compound	theory	ideal work of separation [J m-2]	minimum atom–atom distance between film and substrate [angstrom]	interface dipole (ID) [eV]
trigonal ThCu₂P₂(101̄1) deposited on hexagonal MoTe₂(0001), coincidence cell 2	r2SCAN+rVV10	0.520	2.86	-0.165